Q: What does r2SCAN meta-GGA give for Hg2 Mn2 S1 Te3 in R3m?
A: The density of states within about 0.2 eV of the Fermi level is 0.059 states/eV per atom, the spin polarisation near the Fermi level is 52.13 % and the largest spin moment on one atom is 4.544 μB.

Task: estimate the r2SCAN meta-GGA result for Hf1 O8 Sr2 Zr2 in C2/m.
Answer: hole mass (harmonic mean over directions) 2.409 m_e, highest zone-centre vibration of the computed cell 659.1 cm⁻¹ and energy of mixing from Sr2Hf3O8 and Sr2Zr3O8 in the C2/m structure -2.238 meV/atom

Task: estimate the rVV10 result for I1 Te1 Tl3 in C2/m.
Answer: volume 39 Å³/atom

Q: What does DFT (PBEsol) give for Cd1 Cl1 I3 Rb2 in Immm?
A: The elastic Debye temperature is 107.7 K.

Task: estimate the DFT (PBEsol) result for wurtzite MgTe.
Answer: lowest optical phonon at the zone centre (negative if imaginary) 36.35 cm⁻¹, mean lattice thermal conductivity at 300 K 8.398 W/(m K), lattice thermal conductivity across the c axis at 300 K 7.938 W/(m K), lattice thermal conductivity along the c axis at 300 K 9.318 W/(m K) and mean lattice thermal conductivity at 300 K with a single isotope of each element 8.634 W/(m K)

Q: What does HISS give for In3 Pd2 in P-3m1 (-2% uniaxial deformation along [11-20]) (remark: doubtful: differences from other cells or methods may come from unequal k-meshes, smearings or other settings; without LO-TO splitting)?
A: The top optical phonon is 188 cm-1.

Q: What does DFT (PBEsol) give for Au4 Ca1 Sb1 in F-43m?
A: The bulk modulus is 112 GPa.

Task: estimate the DD-RSH-CAM result for Na2PbI4 in Cmmm (+2.4% biaxial strain in the (001) plane, other dimensions held).
Answer: theoretical smallest direct gap 4.728 eV

Q: What does DFT (PBEsol) give for Zr4Si3Ge5 in Cm?
A: The energy of formation is -0.7 eV/atom.

Q: What does HSE06 hybrid DFT give for Cd1 Mg2 in C2/c?
A: The energy of formation is -0.1 eV/atom.

Task: estimate the DFT (PBEsol) result for Pb1 Rh5 in R32.
Answer: bulk modulus 234 GPa

Q: What does GFN1-xTB (tight binding) give for Se1 Zr1 in P4/nmm (remark: doubtful: it relaxed to a cell whose proportions differ from the given one's by over 8%)?
A: The lowest optical phonon at the zone centre (negative if imaginary) is -30.54 cm⁻¹.

Task: estimate the r2SCAN meta-GGA result for As1 Cs1 K1 Na1 in P-3m1 (remark: doubtful).
Answer: hole mass (harmonic mean over directions) 1.100 m_e

Q: What does HISS give for As1 In3 P1 Sb1 in P3m1 (remark: doubtful: the gap is so narrow that the bands may be inverted)?
A: The mean electron mass is 0.05 m_e.

Q: What does SevenNet-0 (machine-learned potential) give for V2MoFe in Fm-3m (on the lattice of V2CrFe)?
A: The lowest optical phonon at the zone centre (negative if imaginary) is 157.8 cm⁻¹.

Q: What does TM give for Ni2CuIn4 in I4/mmm?
A: The volume is 17 Å³/atom.